{"compound": "K2TaSbO6", "space_group": "Fm-3m, no. 225", "system": "Cl substitutional on O, on 1 of 24 sublattice sites", "method": "SevenNet-l3i5 (machine-learned potential)", "substitution energy E_sub [eV]": 3.90}